First-principles data

At the PBEsol level, a chlorine substitutional on selenium (ClSe) in CdAl₂S₃Se (space group P1) (1 in 5) shows a substitution energy E_sub of 1.07 eV.